orthorhombic KCsSb3 (space group Fmmm, No. 69); rev-vdW-DF2; calculated gap between filled and empty levels: 0.000 eV
monoclinic Hg5Cd3Se8 (space group Pm, No. 6); AM05; calculated gap between filled and empty levels: 0.000 eV
trigonal Co2PbF6 (space group P-31m, No. 162), neutral oxygen interstitial defect (O_i), 27-atom cell; BLYP; calculated gap between filled and empty levels: 0.000 eV
triclinic AlIn5As2Sb4 (space group P1, No. 1); LDA; calculated gap between filled and empty levels: 0.000 eV
monoclinic In5P2Sb3 (space group Cm, No. 8), neutral phosphorus vacancy (V_P) (site 2 of 2), 40-atom cell; r²SCAN; calculated gap between filled and empty levels: 0.000 eV
monoclinic V2O5 (space group P2_1/c, No. 14), oxygen-site nitrogen (N_O) (site 3 of 3), 10% N; r2SCAN0; calculated gap between filled and empty levels: 3.033 eV; net spin moment of the cell: 1 μB; largest spin moment on one atom: 0.694 μB
kesterite-type SnZnCu2S4, sulfur-site oxygen (O_S), 1 in 16; GGA-PBEsol; calculated gap between filled and empty levels: 0.000 eV
trigonal Al4In2P3Sb3 (space group P3m1, No. 156), aluminum-site silicon (Si_Al) (site 2 of 4), 25% Si; HSE06; calculated gap between filled and empty levels: 0.000 eV
CaAs2 (space group P21/m), Bi substituting for As (site 2 of 2), 1 in 16; optPBE-vdW; calculated gap between filled and empty levels: 0.041 eV
FePS (space group P21/c), Si substituting for P, 25% Si; LDA; calculated gap between filled and empty levels: 0.000 eV
triclinic V2Gd2O7 (space group P-1, No. 2), neutral vanadium vacancy (Vac_V) (4-fold site), 44-atom cell; r2SCAN0 (remark: not the ground state); calculated gap between filled and empty levels: 3.346 eV; net spin moment of the cell: 59 μB; largest spin moment on one atom: 6.949 μB
monoclinic SnSi4 (space group C2/c, No. 15), silicon-site phosphorus (P_Si) (site 2 of 4), 1 in 24; optB88-vdW; calculated gap between filled and empty levels: 0.000 eV